monatomic iodine adsorbed on the (100) facet of CoSi terminated by both Co and Si after uptake of 7.7 oxygen adatoms per square nanometer (A = 1.17 nm²) was studied in rev-vdW-DF2 (remark: this method missed its lab check on clean surfaces; the surface itself rearranges; the layer rearranges into a lower form than its reference; the layer has a lower arrangement that the search missed), where its adsorption energy ΔE_ads (exothermic negative) equals -2.65 eV and its adsorption energy penalty vs. the clean surface (positive = weaker binding) equals 0.05 eV. Within PBEsol ΔSCF on HSE06 geometries, a Si atom (bonded to 3 O at 1.61 to 1.63 Å and 1 Ge at 2.40 Å; 0.8 Å into the amorphous SiO2 from the interface) in a stack of SiO2 on strain-free, (001)-oriented Si0.25Ge0.75 (remark: atoms' shifts narrowly missed their lab check; one small model of the interface; the alloy is an ordered stand-in; the frozen core made Si's shifts 12% too large in test molecules; includes this model's interface dipole) is found to have a core-level shift (CLS) of Si 2p from its mean binding energy at interior sites of the Si0.25Ge0.75 of 2.41 eV, a Si 2p XPS shift (initial-state part, referenced to the average peak position inside the Si0.25Ge0.75) of 1.13 eV and a final-state term of ΔEB(Si 2p) relative to the mean line in the Si0.25Ge0.75 interior of 1.28 eV. Within transition-state theory with Eckart tunneling on PW6B95-D3(BJ)//ωB97X-D3(BJ), the gas-phase reaction HfCpCl3 + C6H5OH → Hf(OC6H5)Cl3 + CpH (second reactant: a molecular model of a phenolic hydroxyl; surface modeled: an oxidised carbon mask, or a resist) (remark: not checked against measurements) is found to have a log10 of the bimolecular rate constant in cm³/(molecule·s) at 100 °C (high-pressure limit) of -27.7, a log10 of the bimolecular rate constant in cm³/(molecule·s) at 200 °C (high-pressure limit) of -25.3, a log10 of the bimolecular rate constant in cm³/(molecule·s) at 300 °C (high-pressure limit) of -23.7 and a log10 of the bimolecular rate constant in cm³/(molecule·s) at 400 °C (high-pressure limit) of -22.5. Within ωB97M-V//ωB97X-D3(BJ), gaseous MeNO2 (name: nitromethane) (remark: not checked against measurements) is found to have an anion vertical detachment energy of 1.05 eV. Within r2SCAN, an O atom (bonded to 3 Ga; 3.41 Å from the defect) at interstitial H (charge -1; as H on metal; nearest metals Ga at 1.6 Å, Ga at 2.2 Å, Ga at 2.5 Å, Ga at 2.6 Å and Ga at 3.2 Å) in amorphous Ga2O3 (a-Ga2O3) (remark: not checked against measurements; a learned potential made the glass; usually not the lowest form at this charge; includes a lasting rearrangement of the glass; without the cell's charged background, about 0.2 eV higher per unit of positive charge; with the core hole its sign may differ) is found to have an O 1s binding energy shift in the initial-state approximation, relative to the O mean in the pristine film of -0.33 eV and an initial-state O 1s core-level shift (CLS) from the same atom's binding energy in the pristine structure of -0.77 eV. Cleavage along a (111) plane doped with Ge at Cu sites in copper [Fm-3m] (4.52 Ge atoms/nm² (1 per 4 primitive surface cells), charge-neutral supercell, cleaved between atomic layers 2.06 Å apart) was studied in r2SCAN, where its normal traction Tn at rigid opening δ = 0.25 Å equals 16.1 GPa, its normal traction Tn at rigid opening δ = 0.45 Å equals 18.6 GPa, its normal traction Tn at rigid opening δ = 0.65 Å equals 17.5 GPa, its normal traction Tn at rigid opening δ = 0.9 Å equals 14.4 GPa, its normal traction Tn at rigid opening δ = 1.4 Å equals 8.41 GPa and its normal traction Tn at rigid opening δ = 2.2 Å equals 2.76 GPa. Within rev-vdW-DF2, Ti(N(CH3)2)2(NH2)Cl2 adsorbed on N/Ti-terminated TiN(100) is found to have a net charge of the adsorbed species by Bader analysis of -1.07 e, an adsorbate-induced work function change, one adsorbate per 1.34 nm² of 1.12 eV and a harmonic ν_max of the adsorbate of 3452 cm^-1. Within HSE06-D3//r²SCAN+rVV10, hydrogen atom adsorbed on an amorphous HfO2 film surface with 6.7 × 10¹⁴ OH/cm² (θ = 0.84 nm⁻²) (remark: not checked against measurements; one small patch, and a learned potential made the glass) is found to have an adsorbate binding energy Eb (more negative = stronger binding) of -0.71 eV and an adsorption energy relative to ½ H2 of 1.55 eV. [PtCl5(OH)]²⁻ in aqueous solution (singlet with an octahedral ligand arrangement) was studied in ωB97M-V/SMD//B3LYP-D4 with no outer waters, where its highest occupied molecular orbital (HOMO) energy equals -9.498 eV, its lowest unoccupied MO energy (orbital may be spatially diffuse) equals -0.885 eV, its solvation energy from a continuum solvent model equals -710.5 kJ/mol and its electric dipole moment with respect to the center of mass equals 1.89 D. Within ωB97M-V//r²SCAN+rVV10 with a CCSD(T) cluster correction, the reaction O-Mo(NMe2)3* + H2O → O-Mo(NMe2)2(OH)* + HNMe2 (co-reactant's ligand exchange; following O-H* + Mo(NMe2)4 → O-Mo(NMe2)3* + HNMe2; the grafted Mo is bonded to one O of the surface) on hydroxylated α-cristobalite SiO2(101) with 4.9 single silanols per nm² (surface supercell of 1.63 nm²) (remark: not checked against measurements) is found to have a binding energy before reaction (negative if bound) of -0.58 eV and an overall reaction energy, from separated reactants to separated products of 0.27 eV. Within PBEsol, CaCu5 [P6/mmm] (remark: not checked against measurements) is found to have a spin-summed Fermi surface area of 32.8 Å⁻², a ⟨vF⟩ of 8.09 ×10⁵ m/s and a Fermi-level DOS per atom of 0.389 states/(eV atom). Within rev-vdW-DF2, the reaction SiCl3CH3* → SiCl2CH3* + Cl* on Si-terminated C54-TiSi2(111) (remark: this method missed its lab check) is found to have an Ea from the adsorbed reactant of 0.72 eV and a saddle-point energy with respect to the gaseous reactant of 0.32 eV.